DFT results

[HfCl3(OH)(H2O)2]⁰(aq), octahedral, S = 0; B3LYP-D4/C-PCM with no outer waters; minimum hafnium-to-chlorine bond distance 2.444 Å; d_max(Hf–Cl) 2.474 Å; Hf–O distance to the hydroxido ligand 1.915 Å; r_min(Hf–O_water) 2.274 Å; longest Hf–O(aqua) distance 2.299 Å
[HfCl3(OH)2(H2O)]− in water, octahedral, S = 0; B3LYP-D4/C-PCM with no outer waters; minimum hafnium-to-chlorine bond distance 2.521 Å; d_max(Hf–Cl) 2.566 Å; d_min(Hf–OH) 1.974 Å; longest Hf–O(hydroxide) bond length 1.999 Å; distance between hafnium and the coordinated water oxygen 2.335 Å